DFT results

compound	system	method	remark	result
Si(100)-(2×1), with one H on each dimer atom, carrying the product of Ru(chd)(CO)3 → Ru(chd)(CO)2* + CO	H2 adsorbed, 1.18 nm² supercell	rev-vdW-DF2//r2SCAN+rVV10	not checked against measurements	molecular adsorption energy (negative if bound) -0.06 eV
bare Ru(0001)	reaction CoCp2 → Co(C5H5)* + C5H5* (CoCp2 = bis(cyclopentadienyl)cobalt) at a full inhibitor layer of butanethiol (bound by BuSH → C4H9S* + ½ H2; 5.7 per nm²), less one molecule per cell,, 1.57 nm² cell, gas at 10 Pa	transition-state theory on optB88-vdW//r2SCAN+rVV10	not checked against measurements; an upper limit; from a constrained structure, not a true saddle; the true top may be higher; with estimated vibrations	log10 of the rate constant of the reaction from the adsorbed state in s⁻¹ (250 °C) -5.2
amorphous HfO₂ with 6.7 OH/nm²	reaction O-H* + HfCp(NMe2)3 → O-Hf(C5H5)(NMe2)2* + HNMe2 (HfCp(NMe2)3 = (cyclopentadienyl)tris(dimethylamido)hafnium) at a full inhibitor layer of 1,2,4-triazole (bound by triazole + OH* → C2H2N3* + H2O; 4.2 per nm²), less one molecule per cell,, 1.19 nm² supercell, gas pressure 10 Pa	transition-state theory on rev-vdW-DF2//r2SCAN+rVV10	not checked against measurements; a surface atom is drawn up, over an unknown barrier; from a constrained structure, not a true saddle; one patch of a glass that a learned potential made; the top may be a constrained point on the way into the layer; with estimated vibrations	Arrhenius activation energy of the reaction from the adsorbed state (250 °C) 1.28 eV; log10 of the rate constant of the reaction from the adsorbed state in s⁻¹ (250 °C) -3.1; log10 of the reverse rate constant in s⁻¹ (250 °C) 2.5; log10 of the reaction probability per collision (250 °C) -14.9
β-Si₃N₄(0001) with 6.0 × 10¹⁴ cm⁻² OH and 6.0 × 10¹⁴ cm⁻² NH	MoCl5 adsorbed on a full inhibitor layer of bis(dimethylamino)dimethylsilane (bound by SiMe2(NMe2)2 + H* → SiC4H12N* + C2H7N; 2.0 per nm²), 1.50 nm² supercell	transition-state theory on optB88-vdW//r2SCAN+rVV10	not checked against measurements; the slab has a lower form; with estimated vibrations	Arrhenius activation energy of molecular desorption (400 °C) 0.64 eV; log10 of the rate constant of molecular desorption in s⁻¹ (250 °C) 10.3; log10 of the rate constant of molecular desorption in s⁻¹ (400 °C) 11.8; log10 of the rate constant of molecular desorption in s⁻¹ (550 °C) 12.6
bare Pt(111)	reaction [C2H3O2]* + Hf(NMe2)4 → NMe2* + [C2H3O2]Hf(NMe2)3* (Hf(NMe2)4 = tetrakis(dimethylamido)hafnium) at a full inhibitor layer of acetic acid (bound by AcOH → C2H3O2* + ½ H2; 7.2 per nm²), 1.67 nm² cell	r2SCAN+rVV10	not checked against measurements; a structure isn't fully relaxed; from a constrained structure, not a true saddle	transition-state energy (relative to the separated reactants) 2.65 eV; activation barrier (from the adsorbed state) 3.22 eV
clean Co(0001) surface	reaction [C4H9O3P]H* + Hf(NMe2)4 → [C4H9O3P]Hf(NMe2)3* + HNMe2 (Hf(NMe2)4 = tetrakis(dimethylamido)hafnium) at a full inhibitor layer of butylphosphonic acid (bound by BuPO3H2 → PC4H10O3* + ½ H2; 5.4 per nm²), 1.47 nm² supercell	optB88-vdW//r2SCAN+rVV10	not checked against measurements; a structure isn't fully relaxed; from a constrained structure, not a true saddle	transition-state energy (relative to the separated reactants) 3.91 eV; activation barrier (from the adsorbed state) 4.68 eV
clean W(110) surface	reaction [C6H5N]H* + SiH3(NiPr2) → [C6H5N]SiH3* + HNiPr2 (SiH3(NiPr2) = (diisopropylamino)silane) at a full inhibitor layer of aniline (bound by aniline → C6H6N* + ½ H2; 2.7 per nm²), 1.48 nm² supercell	r2SCAN+rVV10	an unconfirmed saddle; other bonds change too	reacting H-N distance at the transition state (shorter of two) 1.28 Å; reacting H-N distance at the transition state (longer of two) 1.38 Å; reacting Si-N distance at the transition state (shorter of two) 1.78 Å; reacting Si-N distance at the transition state (longer of two) 1.94 Å
NH₂-functionalized α-cristobalite SiO₂(101) (4.9 groups nm⁻²)	reaction Ru(tmm)(CO)3 → Ru(tmm)(CO)2* + CO (Ru(tmm)(CO)3 = tricarbonyl(trimethylenemethane)ruthenium), 1.63 nm² supercell	ωB97M-V//r2SCAN+rVV10	not checked against measurements; the slab has a lower form; the surface is metastable, as it has a lower form	reaction energy (from the separated reactants to the adsorbed products) 0.05 eV; reaction energy (from the separated reactants to the separated products) 0.22 eV; desorption energy of the gaseous product 0.17 eV